Compound  Space group  Theory  Hill shear modulus [GPa]  Young's modulus (Voigt–Reuss–Hill average) [GPa]  C$_{11}$ [GPa]  C$_{12}$ [GPa]  C$_{13}$ [GPa]  C$_{33}$ [GPa]
CrAs2  P-6m2  WC  51.62  133.9  143.9  78.49  67.20  323.2
Hg$_{3}$STe$_{2}$  P3m1, #156  PET-OMat-S (machine-learned potential)  13.00  34.85  56.69  26.17  24.61  63.35